quartz-type GeO₂, Al_Ge, charge 0, spin 1/2, about C1 symmetry, nucleus: Ge with 4 O at 1.71 to 1.75 Å, 3.48 Å from the atom with the most spin by DD-PBE0 on HSE06 geometries (remark: HSE06, which gave the structure, may spread the hole too far; the isotropic part lacks core polarization) => ⁷³Ge Fermi contact hyperfine interaction 0.59 MHz, ⁷³Ge anisotropic hf coupling A_aniso (A∥ = A_iso + 2A_aniso) -0.06 MHz
diamond-cubic Ge (space group Fd3̄m), Bi_Ge–V_Ge center, at the measured lattice, charge 0, spin 1/2, about Cs symmetry, nucleus: Ge with 3 Ge at 2.44 to 2.45 Å and 1 Bi at 2.76 Å, 4.58 Å from the atom with the most spin, mean of 2 alike by HSE06 (remark: probably depends on the cell's size; sensitive to the k-mesh; the isotropic part lacks core polarization) => ⁷³Ge Fermi contact hyperfine interaction -7.08 MHz, ⁷³Ge anisotropic hf coupling A_aniso (A∥ = A_iso + 2A_aniso) -2.21 MHz
zinc-blende SiGe, S_Si, an ordered alloy, charge +1, spin 1/2, about Td symmetry, nucleus: Ge with 4 Si at 2.40 Å, 7.75 Å from the atom with the most spin, mean of 12 alike by DD-PBE0 on HSE06 geometries (remark: the isotropic part lacks core polarization) => ⁷³Ge Fermi contact hyperfine interaction -2.33 MHz, ⁷³Ge anisotropic hf coupling A_aniso (A∥ = A_iso + 2A_aniso) -0.10 MHz